Computed values

LAK on r²SCAN geometries gives an O atom (bonded to 3 In and 1 Zn; 2.83 Å from the defect) at an O vacancy holding one H (charge +1; as H on metal; the missing O was bonded to 2 In and 2 Zn; nearest metals Zn at 1.9 Å, In at 2.0 Å, In at 2.4 Å, Zn at 2.5 Å and Zn at 3.8 Å) in InGaZnO4 with an amorphous structure (remark: such values missed their lab check; a learned potential made the glass; the sign means little, as η is near 1) a ¹⁷O NMR quadrupolar coupling parameter C_Q of 2.71 MHz.